Simulation summary

Calculations on the reaction [CH3S]* + Ru(tmm)(CO)3 → [CH3S]Ru(tmm)(CO)2* + CO (Ru(tmm)(CO)3 = tricarbonyl(trimethylenemethane)ruthenium) at a full inhibitor layer of methanethiol (bound by MeSH → CH3S* + ½ H2; 6.3 per nm²) on clean (0001) facet of Ru (in-plane cell area 1.57 nm², pressure of the gas 10 Pa) with transition-state theory on r2SCAN+rVV10 (remark: not checked against measurements; an unconfirmed saddle; with estimated vibrations) yield an Arrhenius Ea of the reaction from the adsorbed state at 250 °C of 1.87 eV, a log₁₀ of the Arrhenius prefactor for the surface reaction starting from the adsorbed state, in s⁻¹, at 250 °C of 12.5, a log10[k(250 °C)/s⁻¹] for the adsorbed precursor state reacting of -5.5, a log kb (base 10, backward reaction, s⁻¹) at 250 °C of 10.2 and a log10 of the reaction probability at 250 °C of -18.8.
With transition-state theory on rev-vdW-DF2//r2SCAN+rVV10, we obtain for the reaction Ru(PhEt)(Et-chd) → Ru(PhEt)* + Et-chd (Ru(PhEt)(Et-chd) = (1-ethyl-1,4-cyclohexadiene)(ethylbenzene)ruthenium) at a full inhibitor layer of bis(dimethylamino)dimethylsilane (bound by SiMe2(NMe2)2 + H* → SiC4H12N* + C2H7N; 2.1 per nm²) on a-SiO2 with a surface OH coverage of 4.1 per nm² (in-plane cell area 1.45 nm², pressure of the gas 10 Pa) (remark: not checked against measurements; from a constrained structure, not a true saddle; one patch of a glass that a learned potential made; the slab has a lower form; the true top may be higher; with estimated vibrations) an Arrhenius Ea of the reaction from the adsorbed state at 250 °C of 3.08 eV, a log10[k(250 °C)/s⁻¹] for the adsorbed precursor state reacting of -16.6 and a log10 of the reaction probability at 250 °C of -29.2.
Calculations on the reaction Hf(NMe2)4 → C8H23HfN4* + H* (by C-H scission; Hf(NMe2)4 = tetrakis(dimethylamido)hafnium) at a full inhibitor layer of isopropanol (bound by iPrOH → C3H7O* + ½ H2; 4.0 per nm²), less one molecule per cell, on clean (110) facet of W (in-plane cell area 1.48 nm², pressure of the gas 10 Pa) with transition-state theory on optB88-vdW//r2SCAN+rVV10 (remark: not checked against measurements; from a constrained structure, not a true saddle; with estimated vibrations) yield an Arrhenius Ea of the reaction from the adsorbed state at 250 °C of 0.86 eV, a log10[k(250 °C)/s⁻¹] for the adsorbed precursor state reacting of 0.3, a log kb (base 10, backward reaction, s⁻¹) at 250 °C of 4.2 and a log10 of the reaction probability at 250 °C of -11.6.
Calculations on the reaction Ru(EtCp)2 → C14H17Ru* + H* (by C-H scission, on the surface's metal atoms; Ru(EtCp)2 = bis(ethylcyclopentadienyl)ruthenium) at a full inhibitor layer of hexafluoroacetylacetone (enol) (bound by Hhfac → C5HO2F6* + ½ H2; 2.8 per nm²) on TiN (100), bare (in-plane cell area 1.78 nm², pressure of the gas 10 Pa) with transition-state theory on r2SCAN+rVV10 (remark: not checked against measurements; from a constrained structure, not a true saddle; its electronic state is in doubt; with estimated vibrations) yield an Arrhenius Ea of the reaction from the adsorbed state at 250 °C of 2.88 eV, a log₁₀ of the Arrhenius prefactor for the surface reaction starting from the adsorbed state, in s⁻¹, at 250 °C of 13.5, a log10[k(250 °C)/s⁻¹] for the adsorbed precursor state reacting of -14.3 and a log10 of the reaction probability at 250 °C of -27.4.
With transition-state theory on rev-vdW-DF2//r2SCAN+rVV10, we obtain for the reaction MoCp2H2 → C10H11Mo* + H* (by C-H scission; MoCp2H2 = bis(cyclopentadienyl)dihydridomolybdenum) at a full inhibitor layer of acetylacetone (enol) (bound by Hacac → C5H7O2* + ½ H2; 3.3 per nm²), less one molecule per cell, on clean (110) facet of Mo (in-plane cell area 1.54 nm², pressure of the gas 10 Pa) (remark: not checked against measurements; the top may be a constrained point on the way into the layer; with estimated vibrations) an Arrhenius Ea of the reaction from the adsorbed state at 250 °C of 1.76 eV, a log10[k(250 °C)/s⁻¹] for the adsorbed precursor state reacting of -5.1, a log kb (base 10, backward reaction, s⁻¹) at 250 °C of 9.5 and a log10 of the reaction probability at 250 °C of -16.5.
With transition-state theory on optB88-vdW//r2SCAN+rVV10, we obtain for the reaction O-H* + Hf(NMe2)4 → O-Hf(NMe2)3* + HNMe2 (Hf(NMe2)4 = tetrakis(dimethylamido)hafnium) at a full inhibitor layer of acetylacetone (enol) (bound by Hacac + OH* → C5H7O2* + H2O; 2.0 per nm²) on amorphous TiO2 with 4.1 OH per nm² (1.46 nm² cell, gas at 10 Pa) (remark: not checked against measurements; one patch of a glass that a learned potential made; with estimated vibrations) an Arrhenius Ea of the reaction from the adsorbed state at 250 °C of 0.65 eV, a log10[k(250 °C)/s⁻¹] for the adsorbed precursor state reacting of 6.8, a log kb (base 10, backward reaction, s⁻¹) at 250 °C of -0.1 and a log10 of the reaction probability at 250 °C of -4.8.
With transition-state theory on ωB97M-V//r2SCAN+rVV10, we obtain for the reaction O-H* + MoO2Cl2 → O-MoO2Cl* + HCl at a full inhibitor layer of chlorotrimethylsilane (bound by SiMe3Cl + H* → SiC3H9* + HCl; 2.7 per nm²), less one molecule per cell, on amorphous Al2O3 with 7.2 OH per nm² (1.11 nm² cell, gas at 10 Pa) (remark: not checked against measurements; one patch of a glass that a learned potential made; the slab has a lower form; with estimated vibrations) an Arrhenius Ea of the reaction from the adsorbed state at 400 °C of 1.19 eV, a log10[k(400 °C)/s⁻¹] for the adsorbed precursor state reacting of 4.3, a log kb (base 10, backward reaction, s⁻¹) at 400 °C of 7.5 and a log10 of the reaction probability at 400 °C of -4.9.
With transition-state theory on ωB97M-V//r2SCAN+rVV10, we obtain for the reaction O-[C5H13O2Si]* + Hf(OtBu)4 → O-Hf(OtBu)3* + [C5H13O2Si]OtBu* (Hf(OtBu)4 = tetrakis(tert-butoxo)hafnium) at a full inhibitor layer of trimethoxy(propyl)silane (bound by Si(nPr)(OMe)3 + H* → SiC5H13O2* + CH4O; 2.5 per nm²) on a-HfO2 with a surface OH coverage of 6.7 per nm² (in-plane cell area 1.19 nm², pressure of the gas 10 Pa) (remark: not checked against measurements; a higher saddle may lie on the way; an unconfirmed saddle; crowded by its periodic images; one patch of a glass that a learned potential made; with estimated vibrations) an Arrhenius Ea of the reaction from the adsorbed state at 250 °C of 2.71 eV, a log10[k(250 °C)/s⁻¹] for the adsorbed precursor state reacting of -17.4 and a log10 of the gross forward rate per site in s⁻¹ at 250 °C, not corrected for the reverse reaction of -25.2.
With transition-state theory on optB88-vdW//r2SCAN+rVV10, we obtain for the reaction HfCl4 → HfCl3* + Cl* on clean (110) facet of Cu (in-plane cell area 1.08 nm², pressure of the gas 10 Pa) (remark: r2SCAN+rVV10 missed its lab check on sticking probabilities; the saddle may be that of another motion) an Arrhenius Ea of the reaction from the adsorbed state at 250 °C of 0.54 eV, a log10[k(250 °C)/s⁻¹] for the adsorbed precursor state reacting of 8.1, a log kb (base 10, backward reaction, s⁻¹) at 250 °C of 10.6 and a log10 of the gross forward rate per site in s⁻¹ at 250 °C, not corrected for the reverse reaction of 4.1.
Calculations on the reaction Si-H* + HfCp2Me2 → Si-Hf(C5H5)2Me* + CH4 (HfCp2Me2 = bis(cyclopentadienyl)dimethylhafnium) on H-capped silicon (100)-(2×1) surface, one H on each atom of the dimers (in-plane cell area 1.18 nm², pressure of the gas 10 Pa) with transition-state theory on ωB97M-V//r2SCAN+rVV10 (remark: r2SCAN+rVV10 missed its lab check on sticking probabilities) yield an Arrhenius Ea of the reaction from the adsorbed state at 250 °C of 1.18 eV, a log10[k(250 °C)/s⁻¹] for the adsorbed precursor state reacting of 0.0, a log kb (base 10, backward reaction, s⁻¹) at 250 °C of -7.7 and a log10 of the reaction probability at 250 °C of -11.9.
With transition-state theory on HSE06-D3(BJ)//r2SCAN+rVV10, we obtain for the reaction N-H* + HfCp(OMe)3 → N-Hf(C5H5)(OMe)2* + MeOH (HfCp(OMe)3 = (cyclopentadienyl)trimethoxohafnium) at a full inhibitor layer of acetic acid (bound by AcOH + NH2* → C2H3O2* + NH3; 4.3 per nm²), less one molecule per cell, on amorphous Si3N4 with 4.3 NH2 and 4.3 NH per nm² (1.16 nm² cell, gas at 10 Pa) (remark: not checked against measurements; its edge-sharing tetrahedra may be unusually reactive; one patch of a glass that a learned potential made; the slab has a lower form; with estimated vibrations) an Arrhenius Ea of the reaction from the adsorbed state at 250 °C of 0.96 eV, a log10[k(250 °C)/s⁻¹] for the adsorbed precursor state reacting of -1.3, a log kb (base 10, backward reaction, s⁻¹) at 250 °C of 10.7 and a log10 of the reaction probability at 250 °C of -11.0.
Calculations on the reaction O-H* + MoO2Cl2 → O-MoO2Cl* + HCl at a full inhibitor layer of butylphosphonic acid (bound by BuPO3H2 + OH* → PC4H10O3* + H2O; 3.4 per nm²), less one molecule per cell, on amorphous MoO3 with 4.1 OH/nm² (model of the native oxide on Mo) (in-plane cell area 1.46 nm², pressure of the gas 10 Pa) with transition-state theory on HSE06-D3(BJ)//r2SCAN+rVV10 (remark: not checked against measurements; from a constrained structure, not a true saddle; one patch of a glass that a learned potential made; the products lie above the transition state; the reference layer relaxed to a lower form; with estimated vibrations) yield an Arrhenius Ea of the reaction from the adsorbed state at 400 °C of 1.07 eV, a log10[k(400 °C)/s⁻¹] for the adsorbed precursor state reacting of 5.2 and a log10 of the reaction probability at 400 °C of -7.0.
Calculations on the reaction O-H* + RuO4 → O-RuO3(OH)* on 4H-SiC(0001) surface with one OH group bonded to each topmost Si (in-plane cell area 0.98 nm², pressure of the gas 10 Pa) with transition-state theory on r2SCAN+rVV10 (remark: this method missed its lab check on sticking probabilities; a higher saddle may lie on the way; an electron probably moves on adsorption; on the hexagonally stacked one of this polytype's two terraces; the path was followed in a higher electronic state) yield an Arrhenius Ea of the reaction from the adsorbed state at 250 °C of 1.28 eV, a log₁₀ of the Arrhenius prefactor for the surface reaction starting from the adsorbed state, in s⁻¹, at 250 °C of 11.6, a log10[k(250 °C)/s⁻¹] for the adsorbed precursor state reacting of -0.7 and a log10 of the gross forward rate per site in s⁻¹ at 250 °C, not corrected for the reverse reaction of -8.9.
With transition-state theory on optB88-vdW//r2SCAN+rVV10, we obtain for the reaction O-H* + Ru(EtCp)(NC4H4) → O-Ru(EtCp)* + pyrrole (Ru(EtCp)(NC4H4) = (ethylcyclopentadienyl)(pyrrolyl)ruthenium) on amorphous WO3 with 4.1 OH/nm² (model of the native oxide on W) (in-plane cell area 1.46 nm², pressure of the gas 10 Pa) (remark: r2SCAN+rVV10 missed its lab check on sticking probabilities; one patch of a glass that a learned potential made) an Arrhenius Ea of the reaction from the adsorbed state at 250 °C of 0.42 eV, a log10[k(250 °C)/s⁻¹] for the adsorbed precursor state reacting of 9.1, a log kb (base 10, backward reaction, s⁻¹) at 250 °C of 10.9 and a log10 of the reaction probability at 250 °C of 0.0.
Calculations on the reaction O-H* + MoO2Cl2 → O-MoO2Cl* + HCl at a full inhibitor layer of ethanol (bound by EtOH + OH* → C2H5O* + H2O; 4.5 per nm²), less one molecule per cell, on hydroxylated (-111) surface of monoclinic ZrO2, with 4.5 bridging OH groups per nm² (in-plane cell area 1.33 nm², pressure of the gas 10 Pa) with transition-state theory on rev-vdW-DF2//r2SCAN+rVV10 (remark: not checked against measurements; a higher saddle may lie on the way; an unconfirmed saddle; with estimated vibrations) yield an Arrhenius Ea of the reaction from the adsorbed state at 400 °C of 0.35 eV, a log10[k(400 °C)/s⁻¹] for the adsorbed precursor state reacting of 10.6 and a log10 of the reaction probability at 400 °C of 0.0.
With transition-state theory on rev-vdW-DF2//r2SCAN+rVV10, we obtain for the reaction MoO2Cl* + H2 → MoHO2* + HCl on amorphous Ta2O5 (4.7 OH per nm²) that has undergone O-H* + MoO2Cl2 → O-MoO2Cl* + HCl (in-plane cell area 1.27 nm², pressure of the gas 10 Pa) (remark: not checked against measurements; one patch of a glass that a learned potential made; the precursor's own reaction is doubtful; the reference surface relaxed to a lower form; the slab has a lower form) an Arrhenius Ea of the reaction from the adsorbed state at 250 °C of 1.38 eV, a log10[k(250 °C)/s⁻¹] for the adsorbed precursor state reacting of -3.2, a log kb (base 10, backward reaction, s⁻¹) at 250 °C of 9.7, an Arrhenius activation energy of the gaseous product's desorption step, 250 °C of 0.30 eV, a log10 of the rate coefficient for desorption of the gaseous product in s⁻¹ at 250 °C of 12.2 and a log10 of the reaction probability at 250 °C of -16.2.
Calculations on the reaction O-H* + Si(nPr)(OMe)3 → O-Si(nPr)(OMe)2* + MeOH (Si(nPr)(OMe)3 = trimethoxy(propyl)silane) on Cu2O(100) model of the Cu native oxide, with 5.6 bridging OH sites per nm² (in-plane cell area 1.43 nm², pressure of the gas 10 Pa) with transition-state theory on rev-vdW-DF2//r2SCAN+rVV10 (remark: this method missed its lab check on sticking probabilities) yield an Arrhenius Ea of the reaction from the adsorbed state at 250 °C of 1.05 eV, a log10[k(250 °C)/s⁻¹] for the adsorbed precursor state reacting of 0.5, a log kb (base 10, backward reaction, s⁻¹) at 250 °C of -0.7 and a log10 of the reaction probability at 250 °C of -11.0.